Simulation summary

r²SCAN run on ScWCu2C [C2/m] finished: crystallographic density D_x = 9.25 g/cc, E_hull (compound itself excluded from the hull) = 82 meV/atom, atomization energy per atom = 5.70 eV/atom, DOS(E_F) = 0.37 per eV per atom
r2SCAN+U+rVV10 run on NiCo5O12 [C2/m] finished: crystallographic density D_x = 5.12 g/cc, E_hull (compound itself excluded from the hull) = 193 meV/atom
r²SCAN run on Sc3Sn4B [P-1] finished: crystallographic density D_x = 5.91 g/cc, E_hull (compound itself excluded from the hull) = 115 meV/atom, atomization energy per atom = 4.41 eV/atom, DOS(E_F) = 0.55 per eV per atom
r²SCAN run on AgInS₂ (silver indium sulfide) [P6₃mc] finished: crystallographic density D_x = 5.49 g/cc, E_hull (compound itself excluded from the hull) = 30 meV/atom, atomization energy per atom = 3.34 eV/atom [measured: AgInS2 (chalcopyrite, I-42d): density 5 g/cm³ (X-ray)]
r²SCAN run on Sr₂RhO₅ [Pna2₁] finished: crystallographic density D_x = 5.56 g/cc, E_hull (compound itself excluded from the hull) = 7 meV/atom, atomization energy per atom = 4.84 eV/atom
r2SCAN+rVV10 run on CsAgMoS4 [I-4] finished: crystallographic density D_x = 4.04 g/cc, E_hull (compound itself excluded from the hull) = 44 meV/atom, atomization energy per atom = 3.97 eV/atom
r2SCAN+rVV10 run on Sr4PbTe5 [I4/m] finished: crystallographic density D_x = 5.43 g/cc, E_hull (compound itself excluded from the hull) = 9 meV/atom, atomization energy per atom = 4.06 eV/atom
r²SCAN run on MgZnBeO3 [P21] finished: crystallographic density D_x = 4.13 g/cc, E_hull (compound itself excluded from the hull) = 61 meV/atom, atomization energy per atom = 5.05 eV/atom
r²SCAN run on LiBe₃BO₅ [P2₁] finished: crystallographic density D_x = 2.98 g/cc, E_hull (compound itself excluded from the hull) = 20 meV/atom, atomization energy per atom = 6.13 eV/atom
r2SCAN+rVV10 run on Cd6TeSe5 [Pmm2] finished: crystallographic density D_x = 5.65 g/cc, E_hull (compound itself excluded from the hull) = 6 meV/atom, atomization energy per atom = 2.68 eV/atom
r²SCAN run on Mn₄Ni₇Zn [P4mm] finished: crystallographic density D_x = 8.28 g/cc, E_hull (compound itself excluded from the hull) = 22 meV/atom, atomization energy per atom = 4.15 eV/atom, DOS(E_F) = 0.30 per eV per atom
r²SCAN run on Ta2Mo2C3 [R-3m] finished: crystallographic density D_x = 11.93 g/cc, atomization energy per atom = 7.59 eV/atom, DOS(E_F) = 0.33 per eV per atom
r²SCAN run on CaLa2ZrSe6 [P-31m] finished: crystallographic density D_x = 4.42 g/cc, E_hull (compound itself excluded from the hull) = 95 meV/atom, atomization energy per atom = 5.11 eV/atom
r2SCAN+rVV10 run on Au3SeF [P3m1] finished: crystallographic density D_x = 8.40 g/cc, atomization energy per atom = 3.04 eV/atom
r2SCAN+rVV10 run on YRhOsS5 [C2/m] finished: crystallographic density D_x = 6.52 g/cc, E_hull (compound itself excluded from the hull) = 150 meV/atom, atomization energy per atom = 5.28 eV/atom
r2SCAN+U+rVV10 run on CoSnO₄ [P2/c] finished: crystallographic density D_x = 6.59 g/cc, E_hull (compound itself excluded from the hull) = 168 meV/atom
r2SCAN+U run on Cu4FeTiO6 [C2/m] finished: crystallographic density D_x = 5.37 g/cc, E_hull (compound itself excluded from the hull) = 24 meV/atom
r2SCAN+U run on Co₂V₂O₇ (cobalt pyrovanadate) [Fdd2] finished: crystallographic density D_x = 3.95 g/cc
r²SCAN run on Ag2NbO3 [Pma2] finished: crystallographic density D_x = 6.73 g/cc, E_hull (compound itself excluded from the hull) = 47 meV/atom, atomization energy per atom = 5.15 eV/atom, DOS(E_F) = 0.06 per eV per atom
r2SCAN+rVV10 run on HfNi4As4 [Imm2] finished: crystallographic density D_x = 9.11 g/cc, E_hull (compound itself excluded from the hull) = 45 meV/atom, atomization energy per atom = 4.77 eV/atom, DOS(E_F) = 0.47 per eV per atom
r2SCAN+rVV10 run on MoSe [P2₁/m] finished: crystallographic density D_x = 7.52 g/cc, E_hull (compound itself excluded from the hull) = 95 meV/atom, atomization energy per atom = 4.82 eV/atom, DOS(E_F) = 0.22 per eV per atom
r2SCAN+rVV10 run on LuVBi2 [I4mm] finished: crystallographic density D_x = 10.26 g/cc, E_hull (compound itself excluded from the hull) = 30 meV/atom, atomization energy per atom = 4.11 eV/atom, DOS(E_F) = 0.26 per eV per atom
r2SCAN+U run on LiMnOF [P3m1] finished: crystallographic density D_x = 3.29 g/cc, E_hull (compound itself excluded from the hull) = 116 meV/atom
r²SCAN run on LuIrBe4 [F-43m] finished: crystallographic density D_x = 9.81 g/cc, atomization energy per atom = 4.96 eV/atom
r2SCAN+rVV10 run on In₉C₂₀F₁₅ [P1], without spin polarization finished: crystallographic density D_x = 4.17 g/cc, atomization energy per atom = 5.61 eV/atom, DOS(E_F) = 0.013 per eV per atom
r2SCAN+rVV10 run on MgSiO₂(TeO₃) [R-3] finished: crystallographic density D_x = 3.82 g/cc, E_hull (compound itself excluded from the hull) = 43 meV/atom, atomization energy per atom = 5.26 eV/atom
r2SCAN+rVV10 run on K2Li10Ca7B48F12 [P4/mmm], no spin finished: crystallographic density D_x = 2.48 g/cc, atomization energy per atom = 5.61 eV/atom, DOS(E_F) = 0.007 per eV per atom
r²SCAN run on TiMo₂Fe₂Ru₄Zn₂Sb [I4/mmm] finished: crystallographic density D_x = 9.95 g/cc, E_hull (compound itself excluded from the hull) = 110 meV/atom, atomization energy per atom = 4.80 eV/atom, DOS(E_F) = 0.32 per eV per atom
r²SCAN run on ZrVGe₂ [P-3m1] finished: crystallographic density D_x = 6.36 g/cc, E_hull (compound itself excluded from the hull) = 321 meV/atom, atomization energy per atom = 4.87 eV/atom, DOS(E_F) = 0.45 per eV per atom
r2SCAN+rVV10 run on Y₃RuSb₄ [Pbcm] finished: crystallographic density D_x = 6.69 g/cc, E_hull (compound itself excluded from the hull) = 72 meV/atom, atomization energy per atom = 4.90 eV/atom, DOS(E_F) = 0.32 per eV per atom
r2SCAN+U run on Li₇GaCr₆O₁₄ [R-3] finished: crystallographic density D_x = 4.44 g/cc
r²SCAN run on GaSi₅ [Imm2] finished: crystallographic density D_x = 2.81 g/cc, E_hull (compound itself excluded from the hull) = 103 meV/atom, atomization energy per atom = 4.26 eV/atom, DOS(E_F) = 0.23 per eV per atom